First-principles data

Fe2GaAl (space group Fm-3m), neutral Ga vacancy, 32-atom cell, from the pure elements by r²SCAN (remark: doubtful) => formation energy E_f -0.15 eV
C3 Ge4 Si5 (space group P3m1, #156), V(C)^{0} (site 2 of 3), 36-atom supercell, referenced to the pure elements by HSE (remark: doubtful: it includes the strain energy of another functional's geometry) => formation energy E_f 1.57 eV
C1 Nb1 Ti1 (space group R3m, #160), V(Ti)^{0} (site 2 of 2), 24-atom supercell, referenced to the pure elements by vdW-DF-C09 (remark: doubtful: it includes the strain energy of another functional's geometry) => formation energy E_f 4.93 eV
Mn1 Pt8 (space group I4/mmm, #139), V(Pt)^{0} (next to 2 Mn and 10 Pt), manganese-rich, 27 atoms/cell by SevenNet-0 (machine-learned potential) => formation energy E_f 0.95 eV
Cd2Zn3SSe4 (space group C2), neutral Se-on-S antisite, 40-atom cell, from the pure elements by SG4 (remark: doubtful: it includes the strain energy of another functional's geometry) => formation energy E_f 0.09 eV
ZrNi4P2 (space group P42/mnm), neutral Ni-on-P antisite, 28-atom cell, from the pure elements by LDA (remark: doubtful: it includes the strain energy of another functional's geometry) => formation energy E_f 2.92 eV
Ca2 Ge1 Ir2 Si1 (space group P4mm, #99), Ir(Ge)^{0}, 24-atom supercell, referenced to the pure elements by r2SCAN+rVV10 => formation energy E_f 1.87 eV
Al6 Co5 Cu1 (space group Cmmm, #65), V(Al)^{0} (next to 6 Al, 6 Co and 2 Cu), 36-atom supercell, referenced to the pure elements by GGA-PBEsol => formation energy E_f 2.70 eV
Cu1 V1 Zn6 (space group P4/mmm, #123), neutral vanadium antisite on the Zn site (next to 2 Cu, 2 V and 8 Zn), 32-atom supercell, referenced to the pure elements by optB88-vdW (remark: doubtful: it includes the strain energy of another functional's geometry) => formation energy E_f 0.32 eV
As2 Ga4 N1 P1 (space group Amm2, #38), V(As)^{0}, 32-atom supercell, referenced to the pure elements by SevenNet-0 (machine-learned potential) => formation energy E_f 1.33 eV
Ge6 Ir7 Ti4 (space group Im-3m, #229), Ge(Ir)^{0} (6-fold site), 34-atom supercell, referenced to the pure elements by GGA-PBEsol => formation energy E_f 4.57 eV
Cd1 Mg3 O7 Zn3 (space group Cm, #8), V(Zn)^{0} (site 3 of 3), 28-atom supercell, referenced to the pure elements by r²SCAN => formation energy E_f 6.36 eV